Simulation summary

| formula | space group | method | yttrium 4d occupation number per atom | yttrium 4d band centre (filled states only, Fermi level at zero) [eV] | hafnium 5d occupation number per atom | hafnium 5d band centre (filled states only, Fermi level at zero) [eV] | iridium 5d occupation number per atom | iridium 5d band centre (filled states only, Fermi level at zero) [eV] |
|---|---|---|---|---|---|---|---|---|
| Ga3Ir4HfY2 | #115 | DFT (r2SCAN) | 1.8 | -2.78 | 2.9 | -2.90 | 8.1 | -2.74 |